Simulation summary

r2SCAN+rVV10 predicts that a-Sn-Al-O (cation ratio Sn:Al = 80:20) (remark: a learned potential made the glass) has an electronic dielectric constant of 4.04 and a static dielectric constant κ of 14.6.
r2SCAN+rVV10 predicts that a-Te-As (49 at.% As, balance Te) (remark: a learned potential made the glass) has an electronic dielectric constant of 18.9 and a static dielectric constant κ of 32.7.
r2SCAN+rVV10 predicts that amorphous tantalum tungsten germanium oxide (Ta₀.₅₆W₀.₂₅Ge₀.₁₉O₂.₅₃) (remark: a learned potential made the glass) has an electronic dielectric constant of 3.74 and a static dielectric constant κ of 14.7.
r2SCAN+rVV10 predicts that amorphous B53Si41P6 oxide (remark: a learned potential made the glass; the cells have voids) has an electronic dielectric constant of 2.14 and a static dielectric constant κ of 3.66.